Calculated properties

Formula, Space group, System, Functional, Remark, Result
Ti₃Bi, Pm-3n, "silicon dopant on a bismuth site (SiBi), on 1 of 8 sublattice sites", r2SCAN, -, mean density of states in a window of roughly ±0.4 eV centred on EF 1.302 states/eV per atom
AlSiO₃, P-31m, "(10-10) slab, 16.4 Å thick film", HSE06, -, "computed direct gap Eg,dir 5.186 eV"
MgIn₂Ru₃Co₆C₃, C2/m, -, r2SCAN, -, mean density of states in a window of roughly ±0.4 eV centred on EF 0.465 states/eV per atom; spin polarization near the Fermi level -32.80 %; maximum atom-resolved spin moment 1.036 μ_B
K₃Ag₃Sb₂, R-3m, -, DD-RSH-CAM, -, computed max. energy gap near EF 1.962 eV; computed gap between the highest occupied and lowest unoccupied levels 1.962 eV
NaCd₂InS₄, I-42m, "(100) slab, 6.0 Å thick film", PBEsol, -, surface energy γ 0.54 J/m^2
HgZn2S3, Pmm2, "neutral Zn vacancy (site 2 of 3), 48-atom cell, from the pure elements", HSE06, doubtful: it includes the strain energy of another functional's geometry, formation energy E_f 5.16 eV
PdAu₂In, I-4m2, "zinc dopant on an indium site (ZnIn), on 1 of 8 sublattice sites", PBEsol, -, energy of substitution 0.13 eV
Nb2SnReSe8, Cm, -, rev-vdW-DF2, -, ΔHf -0.53 eV atom⁻¹
In₇FeP₈, P-4m2, dopants far apart, HSE06, -, shortest Fe–Fe distance 5.831 Å
Sn7Ge9, Cm, "neutral Ge vacancy (site 3 of 9), 48-atom cell, Sn-rich", r²SCAN+D3(BJ)-ATM, doubtful: it includes the strain energy of another functional's geometry, formation energy E_f 0.70 eV
VMoPt₁₂Pd₂, I4/mmm, -, MS1, -, computed band gap 0.00 eV
Ga2AsBi, I-42d, -, HSE06, -, ΔHf -0.22 eV atom⁻¹
orthorhombic TlBr, -, "2D slab, 1-layer", HSE06, -, ionization potential 5.72 eV
CsRbNa₂Cd₂O₄, C2, -, PBEsol, -, ΔHf -1.20 eV atom⁻¹
Cd6SnSi5P9As3, P1, far pair, SOGGA11, doubtful: it includes the strain energy of another functional's geometry, energy of the pair relative to the two isolated defects -0.047 eV
RhPt₅, P4/mmm, "(110) slab, 7.8 Å thick film", r2SCAN, doubtful, mean density of states in a window of roughly ±0.2 eV centred on EF 1.657 states/eV per atom
Mg₂CdHgTe₄, Amm2, "bismuth dopant on a tellurium site (BiTe) (next to 1 Cd, 1 Hg and 2 Mg), on 1 of 16 sublattice sites", rVV10, doubtful, M_tot per cell 0.225 μ_B; maximum atom-resolved spin moment 0.059 μ_B
Ca₃PdNi, P2₁/m, "(010) slab, 8.3 Å thick film", optPBE-vdW, -, mean density of states in a window of roughly ±0.2 eV centred on EF 0.741 states/eV per atom
TaNb₂Mo₅, I4/mmm, -, PET-MAD-S 1.6 (machine-learned potential), -, ΔHf -0.11 eV atom⁻¹
MgHgZnS₃, Imm2, "(100) slab, 7.9 Å thick film", r2SCAN, -, surface energy γ 0.45 J/m^2
GeSi₂C₂Sn, P6₃mc, "neutral antisite tin on the germanium sublattice (SnGe), supercell of 36 atoms", OFR2, -, mean density of states in a window of roughly ±0.4 eV centred on EF 0.157 states/eV per atom
Sn₃GeSSe₇, Cm, "2D slab, 1-layer", HSE06+D3, -, electron affinity (EA) 5.16 eV
Cd₈S₇Se, P3m1, "neutral antisite selenium on the sulfur sublattice (SeS) (site 1 of 7), 48-atom host supercell, chemical potentials taken from the elemental phases", r2SCAN, -, formation energy E_f 0.13 eV
TiMo₂VS₈, P3m1, "selenium dopant on a sulfur site (Se_S) (site 2 of 8), on 1 of 24 sublattice sites", r²SCAN+D3(BJ), -, energy of substitution 0.51 eV